Computed values

We ran LAK on r2SCAN geometries on a Zn atom (neighbours O at 1.92, 1.94, 2.01 and 2.04 Å; nearest metal Ga at 3.24 Å; 2.35 Å from the defect) at an O vacancy (charge +2; the missing O was bonded to 1 In, 1 Ga and 2 Zn; nearest metals Zn at 2.2 Å, Zn at 2.4 Å, In at 2.4 Å, Ga at 3.0 Å and In at 3.6 Å) in non-crystalline InGaZnO4 (remark: such values missed their lab check; a learned potential made the glass; includes a lasting rearrangement of the glass) and found that its QCC C_Q for Zn-67 is 31.5 MHz and its η_Q is 0.27.
When Cu 6-atom cluster on α-cristobalite SiO2(101) with 4.9 F per square nanometre (lowest-energy geometry found, no chemical reaction with the support) is calculated with GGA-PBEsol (remark: the same calculation in r2SCAN+rVV10 missed its lab check), the E_b = [n E_adatom/slab − E_cluster/slab − (n − 1) E_slab]/n is 2.11 eV, the formation energy per atom with respect to bulk metal is 1.88 eV, the cohesive energy per atom of the adsorbed cluster, including its bonding to the surface, vs. free atoms (positive = bound) is 2.19 eV, the energy to split into supported clusters of 4 and 2 atoms is 2.75 eV and the energy to split into supported clusters of 3 and 3 atoms is 3.86 eV.